DFT results

At the transition-state theory on RPBE//r2SCAN+rVV10 level, the reaction Ge-H* + TiCl4 → Ge-Cl* + TiHCl3 (ligand's swap with surface hydrogen) on Ge(100)-(2×1), with one H on each dimer atom (1.28 nm² cell) (remark: not checked against measurements) shows a log10 of the reaction rate per free site in s⁻¹ from the gas at 1 Torr and 100 °C of -19.3, a log10 of the reaction rate per free site in s⁻¹ from the gas at 1 Torr and 200 °C of -15.0, a log10 of the reaction rate per free site in s⁻¹ from the gas at 1 Torr and 300 °C of -12.1 and a log10 of the reaction rate per free site in s⁻¹ from the gas at 1 Torr and 400 °C of -10.1.
At the transition-state theory on r2SCAN+rVV10 level, the reaction Sn-O-H* + ZnEt2 → Sn-O-ZnEt* + C2H6 (next cycle's ligand exchange; following O-H* + SnCl4 → O-SnCl3* + HCl and then O-SnCl3* + H2O → O-SnCl2(OH)* + HCl and then O-SnCl2(OH)* + H2O → O-SnCl(OH)2* + HCl and then O-SnCl(OH)2* + H2O → O-Sn(OH)3* + HCl; the grafted Sn is bonded to one O and one OH of the surface) on α-cristobalite SiO2(101) with 4.9 single silanols per nm² (1.63 nm² cell) (remark: this method missed its lab check on barriers; the starting surface has a lower form) shows a log10 of the reaction rate per free site (s⁻¹) from the gas phase at 1 Torr and 100 °C of 3.8, a log10 of the reaction rate per free site (s⁻¹) from the gas phase at 1 Torr and 200 °C of 3.2, a log10 of the reaction rate per free site (s⁻¹) from the gas phase at 1 Torr and 300 °C of 2.8, a log10 of the reaction rate per free site (s⁻¹) from the gas phase at 1 Torr and 400 °C of 2.6, a base-10 logarithm of the forward reaction rate constant (s⁻¹) from the adsorbed complex at 100 °C of 5.2 and a base-10 logarithm of the forward reaction rate constant (s⁻¹) from the adsorbed complex at 200 °C of 6.8.
According to transition-state theory on HSE06-D3(BJ)//r2SCAN+rVV10, the etch step FNO(g) → F (held as an anion, near the surface but with no covalent bond to it) + NO (near the surface, with no covalent bond to it), with none of the surface's bonds parted, where the NO is held as a cation (the first reaction of FNO near the Si-Si back bond of (*Si)2(*SiCl)SiCl) on (2×1)-reconstructed Si(100) surface with each dimer atom capped by a single Cl (in-plane cell area of 1.18 nm²) (remark: r2SCAN+rVV10 missed its lab check on barriers; a lower path may exist; another bond may react more easily; the saddle may be that of another motion) has a log10 of the reaction rate per free site in s⁻¹ from the gas phase at 1 Torr and 25 °C of -0.5, a log10 of the reaction rate per free site in s⁻¹ from the gas phase at 1 Torr and 250 °C of 0.5 and a log10 of the reaction rate per free site in s⁻¹ from the gas phase at 1 Torr and 600 °C of 1.2.
At the transition-state theory on r2SCAN+rVV10 level, the reaction GeH4(g) → GeH3* + H* (dissociative adsorption; GeH3 goes to the Ga atom and H to the As atom) at two bonded surface atoms (bare Ga and bare As) on clean (110)-oriented GaAs surface (surface supercell of 1.35 nm²) (remark: this method missed its lab check on barriers) shows a log10 of the reaction rate per free site in s⁻¹ from the gas at 1 Torr and 400 °C of -2.6, a log10 of the reaction rate per free site in s⁻¹ from the gas at 1 Torr and 550 °C of -1.4, a log10 of the reaction rate per free site in s⁻¹ from the gas at 1 Torr and 700 °C of -0.6, a log10 of the surface reaction rate constant in s⁻¹, starting from the adsorbed state, at 400 °C of 4.3, a log10 of the surface reaction rate constant in s⁻¹, starting from the adsorbed state, at 550 °C of 5.8 and a log10 of the surface reaction rate constant in s⁻¹, starting from the adsorbed state, at 700 °C of 6.9.